Q: What does MACE-MPA-0 (machine-learned potential) give for Al2Cu3CoHf2 (P3m1, no. 156) (remark: without LO-TO splitting)?
A: The ω_max(Γ) is 325 1/cm.